compound; space group; system; expt.; theory; remark; electron affinity (EA) [eV]
BiSbTe3; R3m; sheet, 1 layer; -; HSE06@PBE; doubtful; 4.1
TiGeO4; #65; (010)-oriented surface, d_slab = 6.5 Å; -; HSEsol; -; 5.8
rubidium sodium fluoride (RbNaF2); #123; (110)-oriented surface, d_slab = 13.2 Å; -; LAK; -; 0.7
SnS2 (tin disulfide); #122; (110)-oriented surface, d_slab = 13.0 Å; SnS2 (P-3m1): electron affinity = 4.24 eV; DFT (PBE); -; 5.1
ferroelectric lithium tantalate; -; (11-20)-oriented surface, d_slab = 7.7 Å; -; DFT (PBE); -; 3.9
In2Al3P4As; #44; (100)-oriented surface, d_slab = 8.0 Å; -; HSE06@PBE; -; 3.9
In4AlP2As3; R3m; (11-20) surface, 8.5 Å film; -; DFT (r2SCAN); -; 3.9
In4GaP3Sb2; #160; (11-20)-oriented surface, d_slab = 8.5 Å; -; DFT (PBE); -; 3.7
tantalum niobium oxide (TaNbO5); #11; (010)-oriented surface, d_slab = 7.7 Å; -; DFT (PBEsol); -; 4.1
HfPtSSe3; #6; atomically thin sheet, 2-layer; -; hybrid DFT (HSE06); doubtful; 4.6
Te2GeO6; #14; (010)-oriented surface, d_slab = 10.3 Å; -; HSE06@PBE; -; 3.9
BiSbI6; #146; atomically thin sheet, 1L; -; PBEsol+D3; -; 3.7
ZrO2 (zirconia); -; (100) thin film, with a thickness of about 9 Å; -; LAK; -; 2.1
AgGaNBr; #160; (11-20)-oriented surface, d_slab = 10.0 Å; -; DFT (LDA); -; 5.8
Sn4Se5S3; #8; atomically thin sheet, 2-layer; -; r2SCAN+D3(BJ); doubtful; 5.3
In2SeS; Cm; sheet, 2 layers; -; revPBE+D3(BJ); doubtful; 4.3